DFT results

VPt2SSe5 in Cm, sheet, 2 layers by rVV10 (remark: doubtful) → electron affinity 5.2 eV